First-principles data

clean m-HfO2(001), surface Hf atom (bonded to 6 O; 0.9 Å below the adsorbate-free surface's top heavy atom) beside reacted SiH3(NiPr2) (split into C6H16NSi (on Hf and O) and H (on Hf)), 0.95 nm⁻² coverage | PBEsol ΔSCF on r2SCAN+rVV10 geometries (remark: its lab check passed, but had no case like this; the surface is metastable, as it has a lower form; other products may be lower; less sure for a transition metal in a compound) | core-level Hf 4f7/2 binding-energy shift (relative to the substrate's own line) -0.04 eV
hydroxylated bixbyite In2O3(111) surface with 3.4 bridging OH groups per nm², Hf atom (in Cl3Hf; bonded to 3 Cl, and to 3 O of the surface) of reacted HfCl4 (split into Cl3Hf (on In and O) and Cl (on In)), 0.56 nm⁻² coverage | HSE06 ΔSCF on r2SCAN+rVV10 geometries (remark: not checked against measurements; other products may be lower; less sure for a transition metal in a compound) | core-level Hf 4f7/2 binding-energy shift (relative to Hf bonded to 4 Cl in gaseous HfCl4) -3.18 eV
diamond(111), with one H on each top C atom, Hf atom (in Cl3Hf; bonded to 3 Cl, and to C of the surface) of the adsorbed product of the step C-H* + HfCl4 → C-HfCl3* + HCl, 1.14 nm⁻² coverage | HSE06 ΔSCF on r2SCAN+rVV10 geometries (remark: not checked against measurements; the product may have lower forms; less sure, as electrons probably drifted into a level that the hole pulls down; less sure for a transition metal in a compound) | core-level Hf 4f7/2 binding-energy shift (relative to Hf bonded to 4 Cl in gaseous HfCl4) -2.71 eV
hydroxylated anatase TiO2(001), with 4.7 terminal OH per nm², Hf atom (bonded to 4 I, and to 2 O of the surface) of intact adsorbed HfI4, coverage 0.78 per nm² | HSE06 ΔSCF on r2SCAN+rVV10 geometries (remark: not checked against measurements; the real surface's full reconstruction is left out; less sure for a transition metal in a compound) | core-level Hf 4f7/2 binding-energy shift (relative to Hf bonded to 4 I in gaseous HfI4) -0.87 eV
pristine copper (100) substrate, Hf atom (bonded to 3 N and 5 C) of intact adsorbed HfCp(NMe2)3, 0.99 nm⁻² coverage | RPBE ΔSCF on r2SCAN+rVV10 geometries (remark: not checked against measurements; less sure for a transition metal in a compound) | core-level Hf 4f7/2 binding-energy shift (relative to Hf bonded to 3 N and 5 C in gaseous HfCp(NMe2)3, after adding the adsorbate-free surface's work function) 0.35 eV
hydroxylated monoclinic ZrO2(001), with 7.5 bridging OH per nm², Hf atom (in C7H11HfN; bonded to N and 5 C, and to 3 O of the surface) of the adsorbed product of the step O-H* + O-Hf(C5H5)(NMe2)2* → (O)2Hf(C5H5)(NMe2)* + HNMe2 (earlier: HfCp(NMe2)3 binds at O-H and loses NMe2 as HNMe2), coverage 0.93 per nm² | PBEsol ΔSCF on r2SCAN+rVV10 geometries (remark: not checked against measurements; the product may have lower forms; less sure for a transition metal in a compound) | core-level Hf 4f7/2 binding-energy shift (relative to Hf bonded to 3 N and 5 C in gaseous HfCp(NMe2)3) 0.72 eV
wurtzite ZnO(10-10) fluorinated to 11.9 F/nm², Hf atom (bonded to 4 Cl, and to O and F of the surface) of intact adsorbed HfCl4, 0.75 nm⁻² coverage | PBEsol ΔSCF on r2SCAN+rVV10 geometries (remark: not checked against measurements; the surface is metastable, as it has a lower form; at best metastable, as a reacted form is lower; a bond of the surface opens; less sure for a transition metal in a compound) | core-level Hf 4f7/2 binding-energy shift (relative to Hf bonded to 4 Cl in gaseous HfCl4) -0.41 eV
clean Cu2O(111) slab, Hf atom (bonded to 3 N and 5 C, and to O of the surface) of intact adsorbed HfCp(NMe2)3, 0.81 nm⁻² coverage | r2SCAN ΔSCF on r2SCAN+rVV10 geometries (remark: not checked against measurements; another termination may be more stable; the surface is metastable, as it has a lower form; partly dissociated, with a bond stretched by over 18%; less sure, as electrons probably drifted into a level that the hole pulls down; less sure for a transition metal in a compound) | core-level Hf 4f7/2 binding-energy shift (relative to Hf bonded to 3 N and 5 C in gaseous HfCp(NMe2)3) 0.83 eV | final-state (screening) part of the Hf 4f7/2 shift (relative to Hf bonded to 3 N and 5 C in gaseous HfCp(NMe2)3) -1.44 eV